Pd4AgAu3 [P2/m] | r²SCAN (remark: metallic, and in good metals electrons carry most of the heat) | K/G: 3.72 | longitudinal speed of sound: 3.89 km s⁻¹ | sound velocity vT (shear mode): 1.73 km s⁻¹ | average sound velocity: 1.95 km s⁻¹ | θD: 230 K | κ_min: 0.64 W m⁻¹ K⁻¹
InScSe2 [R3m, no. 160] | r2SCAN+rVV10 | K/G: 1.81 | longitudinal speed of sound: 3.93 km s⁻¹ | sound velocity vT (shear mode): 2.22 km s⁻¹ | average sound velocity: 2.47 km s⁻¹ | θD: 251 K | κ_min: 0.54 W m⁻¹ K⁻¹
CaIr2O12Sr7 [R32, no. 155] | r²SCAN | K/G: 2.00 | longitudinal speed of sound: 5.35 km s⁻¹ | sound velocity vT (shear mode): 2.93 km s⁻¹ | average sound velocity: 3.27 km s⁻¹ | θD: 399 K | κ_min: 1.0 W m⁻¹ K⁻¹
ErIrGe2 [Immm] | r²SCAN (remark: metallic, and in good metals electrons carry most of the heat) | K/G: 2.37 | longitudinal speed of sound: 4.38 km s⁻¹ | sound velocity vT (shear mode): 2.27 km s⁻¹ | average sound velocity: 2.55 km s⁻¹ | θD: 286 K | κ_min: 0.71 W m⁻¹ K⁻¹
O9Rb2Si3Sn [P63/m, no. 176] | r²SCAN | K/G: 1.61 | longitudinal speed of sound: 6.04 km s⁻¹ | sound velocity vT (shear mode): 3.52 km s⁻¹ | average sound velocity: 3.91 km s⁻¹ | θD: 480 K | κ_min: 1.2 W m⁻¹ K⁻¹
LaIr2GeP [P4/nmm] | r²SCAN (remark: metallic, and in good metals electrons carry most of the heat) | K/G: 2.43 | longitudinal speed of sound: 4.84 km s⁻¹ | sound velocity vT (shear mode): 2.50 km s⁻¹ | average sound velocity: 2.79 km s⁻¹ | θD: 320 K | κ_min: 0.81 W m⁻¹ K⁻¹
Ba7Fe6S14 [C2/c, no. 15] | r2SCAN+rVV10 | K/G: 2.49 | longitudinal speed of sound: 4.00 km s⁻¹ | sound velocity vT (shear mode): 2.05 km s⁻¹ | average sound velocity: 2.29 km s⁻¹ | θD: 233 K | κ_min: 0.52 W m⁻¹ K⁻¹
CsLaTe4 [P4/nbm, no. 125] | r2SCAN+rVV10 | K/G: 1.80 | longitudinal speed of sound: 2.96 km s⁻¹ | sound velocity vT (shear mode): 1.67 km s⁻¹ | average sound velocity: 1.86 km s⁻¹ | θD: 163 K | κ_min: 0.30 W m⁻¹ K⁻¹
CsH2O8P2Sc [P21/c, no. 14] | r²SCAN | K/G: 1.63 | longitudinal speed of sound: 5.00 km s⁻¹ | sound velocity vT (shear mode): 2.91 km s⁻¹ | average sound velocity: 3.22 km s⁻¹ | θD: 409 K | κ_min: 1.1 W m⁻¹ K⁻¹
AuPt9Ti2 [P4/mmm, no. 123] | r²SCAN (remark: metallic, and in good metals electrons carry most of the heat) | K/G: 2.86 | longitudinal speed of sound: 4.40 km s⁻¹ | sound velocity vT (shear mode): 2.15 km s⁻¹ | average sound velocity: 2.42 km s⁻¹ | θD: 290 K | κ_min: 0.79 W m⁻¹ K⁻¹
IrMn4V5 [P4/mmm, no. 123] | r²SCAN (remark: metallic, and in good metals electrons carry most of the heat) | K/G: 1.36 | longitudinal speed of sound: 5.22 km s⁻¹ | sound velocity vT (shear mode): 3.18 km s⁻¹ | average sound velocity: 3.51 km s⁻¹ | θD: 440 K | κ_min: 1.1 W m⁻¹ K⁻¹
C14H15ClO2S [P-1, no. 2] | r2SCAN+rVV10 | K/G: 2.10 | longitudinal speed of sound: 3.76 km s⁻¹ | sound velocity vT (shear mode): 2.03 km s⁻¹ | average sound velocity: 2.27 km s⁻¹ | θD: 321 K | κ_min: 0.98 W m⁻¹ K⁻¹